At the r2SCAN+rVV10 level, AlEt3 adsorbed on Ge(100)-(2×1), with one Cl on each dimer atom (adsorbed without dissociation, 0.78/nm²) (remark: at best metastable, as a reacted form is lower in r2SCAN+rVV10) shows a deformation energy of the surface of 0.03 eV, a deformation energy of the adsorbate of 0.06 eV, an interaction energy of the deformed adsorbate and surface of -0.65 eV and a nonlocal dispersion term of the adsorption energy of -0.39 eV.